DFT results

r²SCAN+U predicts that BiCu2O4 (Fddd) has a density of states at the Fermi level of 0.27 per eV per atom.

DFT (r2SCAN) predicts that Tb$_2$Mn$_3$Si$_5$ (P4/mnc) has a density of states at the Fermi level of 0.39 per eV per atom.

DFT (r2SCAN) predicts that Ta$_4$Nb$_2$C$_3$P$_3$ (C2/c) has a density of states at the Fermi level of 0.30 per eV per atom.

DFT (r2SCAN) gives MgPd$_6$Sb (P4/mmm) a density of states at the Fermi level of 0.54 per eV per atom.

DFT (r2SCAN) gives Ti$_4$InC$_2$As (P-6m2) a density of states at the Fermi level of 0.47 per eV per atom.

DFT (r2SCAN) gives Pd$_2$InS$_3$ (P-3m1) a density of states at the Fermi level of 0.39 per eV per atom.

DFT (r2SCAN) gives Mg5Pd6Ga (Immm) a density of states at the Fermi level of 0.38 per eV per atom.

DFT (r2SCAN) gives YPt$_5$ (Cmmm) a density of states at the Fermi level of 0.96 per eV per atom.

DFT (r2SCAN) predicts that Ti$_5$Rh$_6$Cu (Immm) has a density of states at the Fermi level of 0.72 per eV per atom.

DFT (r2SCAN) predicts that LiGdCu$_2$P$_2$ (P-3m1) has a density of states at the Fermi level of 0.047 per eV per atom.

DFT (r2SCAN) predicts that Hf$_3$MnAl$_3$Si$_2$ (P-62m) has a density of states at the Fermi level of 0.39 per eV per atom.

DFT (r2SCAN) predicts that Ca$_2$PdZn$_4$Si$_3$ (P-4m2) has a density of states at the Fermi level of 0.29 per eV per atom.